Simulation summary

Formula; Symmetry; System; Functional; Remark; Result; experiment
CdZn5S6; P3m1; neutral Vac_S center (site 1 of 6), calculated in a cell of 36 atoms; PBE; -; "mean radial shift ⟨Δr⟩ of the defect's first neighbours (negative if inward) -0.086 Å; greatest distance moved by any host atom 0.746 Å"; -
1T-PtS2; P-3m1; -; rev-vdW-DF2; -; "length of lattice vector a 3.579 Å; cell parameter along the c axis 5.009 Å"; a = 3.54, c = 5.02 Å (CdI2 type (C6))
Cs3P2Cl9; P-3m1; neutral Vac_P center, calculated in a cell of 28 atoms; LDA; doubtful; net magnetic moment of the simulation cell (spin only) 0.966 Bohr magnetons; -
6R-TaS2; R3m; neutral B interstitial, 24-atom cell; r²SCAN+rVV10; -; greatest distance moved by any host atom 0.197 Å; -